Simulation summary

orthorhombic yttrium iron zinc silicide Y$_{2}$Fe$_{2}$ZnSi$_{3}$ [#38] was studied in r2SCAN meta-GGA, where its calculated band gap equals 0.00 eV.

Within HSE06 hybrid DFT, K2(OH)Br [P21/m] is found to have a calculated band gap of 5.17 eV.

Within r2SCAN+rVV10, monoclinic Bi3 Lu1 O4 Se2 [#8] is found to have a calculated band gap of 0.83 eV.

Within r2SCAN+U, tetragonal cobalt manganese fluoride CoMn$_{2}$F$_{6}$ [#136] is found to have a calculated band gap of 3.54 eV.

Within r2SCAN meta-GGA, monoclinic calcium bismuth fluoride CaBiF$_{7}$ [#15] is found to have a calculated band gap of 2.90 eV.

Within evGW0, Rb3LiBe2F8 [P-3m1] is found to have a calculated band gap of 12.15 eV.

monoclinic Al1 Cu1 N4 Si2 [#7] was studied in r2SCAN meta-GGA, where its calculated band gap equals 2.60 eV.

orthorhombic Ba3 Bi2 Ca3 F1 Ga1 [#38] was studied in r2SCAN+rVV10, where its calculated band gap equals 0.19 eV.